Calculated properties

Compound	Space group	System	Theory	d_min(Pb–Pb) [Å]
Rh8PbGe5Si2	P1	small pair separation	r²SCAN	3.145
Ru2Al11Pb	P1	widely separated impurity pair	r²SCAN	3.709